Simulation summary

Compound & System & Theory & Remark & Electronic energy of adduct INT3 minus the sum of the electronic energies of the isolated reactants [kJ mol⁻¹] & Electronic energy ΔE of the fourth reaction intermediate (adduct) referenced to infinitely separated reactants [kJ mol⁻¹] & ΔEel(separated reactants → TS4, Si–N scission) [kJ mol⁻¹] & Eel(product complex) − Eel(separated reactants) [kJ mol⁻¹] \\
\hline
the aqueous cleavage of the Si-N bond of Si(NH2)2-NH in the ring Si(NH2)2NH(SiH2NH)3 (a cluster model of silicon nitride) by acid hydrolysis with H3O⁺ & 3 further explicit waters, etchant at 1 mol/L, associative path & ωB97M-V/SMD//B3LYP-D4 & this method missed its lab check & -128.0 & -124.6 & -98.7 & -195.4 \\